{"compound": "Co2NiSi6", "space_group": "Cmcm", "method": "LDA", "remark": "doubtful: it includes the strain energy of another functional's geometry", "relative energy vs. I4/mmm ordering [meV atom⁻¹]": -3.229}